{"formula": "MoCl5_ad on the Si termination of tetragonal MoSi2(112) already bearing Cl adatoms at an areal density of 6.5 nm⁻²", "case": "1.24 nm² cell", "xc": "rev-vdW-DF2", "remark": "the surface itself rearranges; the layer rearranges into a higher form than its reference, and a lower one may exist; an adsorbed state may be short-lived; may include a further rebuilding of the surface", "net Bader charge on the adsorbate [e]": -0.63, "work function change on adsorption [eV]": 0.13, "highest harmonic wavenumber of the adsorbate [cm-1]": 418}
{"formula": "H2 adsorbed on a (321) molybdenum surface already carrying 2.4 acetylacetonate groups per square nanometer", "case": "1.67 nm² cell, acac: acetylacetonate", "xc": "rev-vdW-DF2", "remark": "it may split as it lands", "net Bader charge on the adsorbate [e]": -0.18, "work function change on adsorption [eV]": -0.02, "highest harmonic wavenumber of the adsorbate [cm-1]": 2501}
{"formula": "CHOH* on Ru(10-15) at an EtCp precoverage of 1.8 nm⁻²", "case": "1.69 nm² cell", "xc": "rev-vdW-DF2", "net Bader charge on the adsorbate [e]": -0.34, "work function change on adsorption [eV]": 0.12, "highest harmonic wavenumber of the adsorbate [cm-1]": 3280}
{"formula": "Rh(C2H4)2Cp adsorbed on Rh(211) precovered with 11.2 H per nm²", "case": "1.78 nm² cell", "xc": "rev-vdW-DF2", "net Bader charge on the adsorbate [e]": -0.12, "work function change on adsorption [eV]": -1.01, "highest harmonic wavenumber of the adsorbate [cm-1]": 3098}
{"formula": "CHCHCCH on the (111) surface of platinum", "xc": "rev-vdW-DF2", "net Bader charge on the adsorbate [e]": -0.17, "work function change on adsorption (one adsorbate per 1.29 nm²) [eV]": -0.73, "highest harmonic wavenumber of the adsorbate [cm-1]": 3033}
{"formula": "SiH3 adsorbed on H-terminated Si(111), with one H on each top Si atom", "case": "coverage 0.87 per nm², intact", "xc": "r2SCAN+rVV10", "remark": "at best metastable, as a reacted form is lower in r2SCAN+rVV10", "net Bader charge on the adsorbate [e]": 0.03, "vacuum level shift on adsorption [eV]": 0.04, "magnitude of the adsorbate's Hirshfeld spin moment [μB]": 0.76}
{"formula": "atomic H adsorbed on Al/Cu-terminated θ-CuAl2(101)", "xc": "rev-vdW-DF2", "net Bader charge on the adsorbate [e]": -0.59, "work function change on adsorption (one adsorbate per 1.41 nm²) [eV]": -0.01, "highest harmonic wavenumber of the adsorbate [cm-1]": 1281}
{"formula": "atomic chlorine adsorbed on the Si-terminated (111) surface of NiSi2 with 7.8 preadsorbed hydrogen atoms per nm²", "case": "1.15 nm² cell", "xc": "rev-vdW-DF2", "net Bader charge on the adsorbate [e]": -0.72, "work function change on adsorption [eV]": 0.14, "highest harmonic wavenumber of the adsorbate [cm-1]": 312}
{"formula": "SiH4 adsorbate on Ni/Si-terminated NiSi(111) with a preadsorbed Me-amd density of 1.9 nm⁻²", "case": "1.54 nm² cell, Me-amd: N,N'-dimethylacetamidinate", "xc": "rev-vdW-DF2", "remark": "an adsorbed state may be short-lived; the search may have missed a lower arrangement of the layer", "net Bader charge on the adsorbate [e]": -0.03, "work function change on adsorption [eV]": -0.20, "highest harmonic wavenumber of the adsorbate [cm-1]": 2172}
{"formula": "IrF6 adsorbed on Ir(111) precovered with 7.8 O per nm²", "case": "1.03 nm² cell", "xc": "rev-vdW-DF2", "net Bader charge on the adsorbate [e]": -0.99, "work function change on adsorption [eV]": 1.34, "highest harmonic wavenumber of the adsorbate [cm-1]": 653}
{"formula": "TiCl4 adsorbed on aluminum-terminated Al3Ti(110) after deposition of 17.1 at./nm² of aluminum", "case": "1.4 nm² cell", "xc": "rev-vdW-DF2", "remark": "includes a transfer of charge that depends on the cell, and is probably overstated", "net Bader charge on the adsorbate [e]": -0.42, "work function change on adsorption [eV]": 0.45, "highest harmonic wavenumber of the adsorbate [cm-1]": 473}
{"formula": "CH4/GaP(110) adsorption system with a bare substrate", "case": "coverage 0.80 per nm², intact", "xc": "r2SCAN+rVV10", "net Bader charge on the adsorbate [e]": -0.01, "vacuum level shift on adsorption [eV]": -0.16}
{"formula": "AlMe2(OiPr) adsorbed on bare hexagonal La2O3(0001)", "case": "coverage 0.83 per nm², intact", "xc": "r2SCAN+rVV10", "net Bader charge on the adsorbate [e]": 0.02, "vacuum level shift on adsorption [eV]": 0.16}
{"formula": "PH2 adsorbed on Al-terminated NiAl(100)", "xc": "rev-vdW-DF2", "net Bader charge on the adsorbate [e]": -0.84, "work function change on adsorption (one adsorbate per 1.0 nm²) [eV]": -0.24, "highest harmonic wavenumber of the adsorbate [cm-1]": 2319}
{"formula": "MoO2Cl2 adsorption on AlN(0001) covered by OH on 0.75 and H2O on 0.25 of the top Al atoms", "case": "coverage 1.00 per nm², intact", "xc": "r2SCAN+rVV10", "remark": "the slab has an unscreened polarization field; the surface is metastable, as it has a lower form", "net Bader charge on the adsorbate [e]": -0.13, "vacuum level shift on adsorption [eV]": 0.79}
{"formula": "SiH3CH3 adsorbed on Si-terminated CoSi2(111) precovered with 5.4 Co per nm²", "case": "1.12 nm² cell", "xc": "rev-vdW-DF2", "remark": "an adsorbed state may be short-lived; it may split as it lands", "net Bader charge on the adsorbate [e]": -0.04, "work function change on adsorption [eV]": -0.09, "highest harmonic wavenumber of the adsorbate [cm-1]": 3024}
{"formula": "TiCpCl adsorbed on Si/Ti-terminated Ti5Si3(0001)", "xc": "rev-vdW-DF2", "remark": "the program warned about an electronic state", "net Bader charge on the adsorbate [e]": -0.65, "work function change on adsorption (one adsorbate per 1.44 nm²) [eV]": -0.34, "highest harmonic wavenumber of the adsorbate [cm-1]": 3111}
{"formula": "hexafluoro-1,3-butadiene adsorbed on clean Ta(110)", "case": "coverage 0.81 per nm², intact", "xc": "r2SCAN+rVV10", "remark": "at best metastable, as a reacted form is lower in r2SCAN+rVV10", "net Bader charge on the adsorbate [e]": -0.14, "work function change on adsorption [eV]": -0.55}
{"formula": "CHCHCHCHCCHCH adsorbed on Al/Cu-terminated η2-CuAl(001) (axes b < c < a)", "xc": "rev-vdW-DF2", "net Bader charge on the adsorbate [e]": -3.04, "work function change on adsorption (one adsorbate per 1.23 nm²) [eV]": -0.22, "highest harmonic wavenumber of the adsorbate [cm-1]": 2987}
{"formula": "NiCp(NO) adsorbed on Ni-terminated δ-Ni2Si(100) (axes b < a < c) precovered with 13.4 Si per nm²", "case": "1.05 nm² cell", "xc": "rev-vdW-DF2", "remark": "an adsorbed state may be short-lived", "net Bader charge on the adsorbate [e]": -2.12, "work function change on adsorption [eV]": -0.56, "highest harmonic wavenumber of the adsorbate [cm-1]": 3159}
{"formula": "Zr(cyclo[CCHCHCHCH])(N(CH3)2)3 adsorbed on Al-terminated D023-ZrAl3(110)", "xc": "rev-vdW-DF2", "net Bader charge on the adsorbate [e]": -1.46, "work function change on adsorption (one adsorbate per 2.45 nm²) [eV]": -0.59, "highest harmonic wavenumber of the adsorbate [cm-1]": 3125}
{"formula": "SiH4 adsorbed on Si-terminated IrSi(011) (axes b < a < c) precovered with 8.9 Cl per nm²", "case": "1.57 nm² cell", "xc": "rev-vdW-DF2", "net Bader charge on the adsorbate [e]": 0.01, "work function change on adsorption [eV]": 0.00, "highest harmonic wavenumber of the adsorbate [cm-1]": 2180}
{"formula": "AlI3 adsorbed on (110)-oriented RhAl with Al/Rh termination after predeposition of 15.8 Rh atoms/nm²", "case": "1.01 nm² cell", "xc": "rev-vdW-DF2", "remark": "the surface itself rearranges; a bond is so stretched that an adsorbate may be little more than its pieces; an adsorbed state may be short-lived; it may split as it lands; a ligand has nearly left the adsorbed molecule", "net Bader charge on the adsorbate [e]": 1.16, "work function change on adsorption [eV]": -0.32, "highest harmonic wavenumber of the adsorbate [cm-1]": 421}
{"formula": "CH3CCHCCH2 on Al-terminated Ni2Al3(10-11)", "xc": "rev-vdW-DF2", "net Bader charge on the adsorbate [e]": -2.88, "work function change on adsorption (one adsorbate per 1.21 nm²) [eV]": 0.01, "highest harmonic wavenumber of the adsorbate [cm-1]": 2952}
{"formula": "CH2CHCC adsorbate on a Si/Ti-terminated (131) slab of C54-type TiSi2 (bulk axes a < b < c)", "xc": "rev-vdW-DF2", "net Bader charge on the adsorbate [e]": -2.28, "work function change on adsorption (one adsorbate per 1.11 nm²) [eV]": 0.09, "highest harmonic wavenumber of the adsorbate [cm-1]": 3135}
{"formula": "SiHCl3 adsorbed on Ru/Si-terminated CsCl-type RuSi(110) precovered with 2.1 tmm per nm²", "case": "0.97 nm² cell, tmm: trimethylenemethane", "xc": "rev-vdW-DF2", "remark": "it may split as it lands", "net Bader charge on the adsorbate [e]": -0.06, "work function change on adsorption [eV]": 0.20, "highest harmonic wavenumber of the adsorbate [cm-1]": 1984}
{"formula": "Hf(NEtMe)4 adsorbed on bare GaAs(110)", "case": "coverage 0.55 per nm², intact", "xc": "r2SCAN+rVV10", "net Bader charge on the adsorbate [e]": 0.06, "vacuum level shift on adsorption [eV]": -0.74}
{"formula": "EtSH adsorbed on bare tetragonal W2N(001), of the β-Mo2N type", "case": "coverage 0.68 per nm², intact", "xc": "r2SCAN+rVV10", "remark": "the surface is metastable, as it has a lower form; at best metastable, as a reacted form is lower in r2SCAN+rVV10", "net Bader charge on the adsorbate [e]": -0.08, "work function change on adsorption [eV]": -0.58}
{"formula": "Al(N(CH3)3) adsorbed on Al/Ru-terminated RuAl(110)", "xc": "rev-vdW-DF2", "net Bader charge on the adsorbate [e]": 1.41, "work function change on adsorption (one adsorbate per 1.01 nm²) [eV]": -2.05, "highest harmonic wavenumber of the adsorbate [cm-1]": 3036}
{"formula": "Mo(CH3NCH2) adsorbed on silicon-terminated Mo3Si(110) after deposition of 17.7 at./nm² of silicon", "case": "1.35 nm² cell", "xc": "rev-vdW-DF2", "remark": "the surface itself rearranges; the search may have missed a lower arrangement of the layer", "net Bader charge on the adsorbate [e]": -0.21, "work function change on adsorption [eV]": -0.61, "highest harmonic wavenumber of the adsorbate [cm-1]": 3052}
{"formula": "HNMe2 adsorbed on α-quartz SiO2(0001) with 9.7 F per nm²", "case": "coverage 0.70 per nm², intact", "xc": "r2SCAN+rVV10", "net Bader charge on the adsorbate [e]": 0.09, "vacuum level shift on adsorption [eV]": -0.97}
{"formula": "atomic tantalum adsorbed on the Si-terminated (10-12) surface of TaSi2 with 5.2 preadsorbed chlorine atoms per nm²", "case": "1.53 nm² cell", "xc": "rev-vdW-DF2", "remark": "the surface itself rearranges", "net Bader charge on the adsorbate [e]": 0.64, "work function change on adsorption [eV]": -0.09, "highest harmonic wavenumber of the adsorbate [cm-1]": 162}